[rev-vdW-DF2] the reaction CH3CH2I* → CH2CH2I* + H* on Mo(110) precovered with 1.8 CH2CHCHCH2 per nm², 1.12 nm² cell (remark: this method missed its lab check on clean surfaces' barriers; an adsorbed state may be short-lived; the layer has a lower arrangement that the search missed; the saddle is mainly another motion than the bond's breaking; further bonds break past the saddle): reverse activation barrier from the separately adsorbed products = 0.66 eV